A Si dangling bond (backed by two Si and one Ge, a centre of the Pb family) with B in place of the Si near the interface of SiO2 on biaxially strained Si0.75Ge0.25(001) (in-plane lattice constant of Si) (distance from interface 1 into the Si0.75Ge0.25: 0.9 Å) was studied in r2SCAN (remark: one site in one model; one charge is only metastable; the same calculation in HSE06 missed its lab check), where its transition level above valence band of Si0.75Ge0.25 (0/-1) equals 0.60 eV.